Calculated properties

Q: What does DFT (LDA) give for the (100) facet of ordered In0.25Al0.75As in I4/mmm (10.7-Å-thick slab)?
A: The average DOS within approximately ±0.2 eV of the Fermi level is 0.492 states/eV per atom.